DFT-r2SCAN gives ScTiSn (P4/nmm) an unsigned on-site spin magnetic moment (Ti, w/ SOC) of 0.80 μ_B.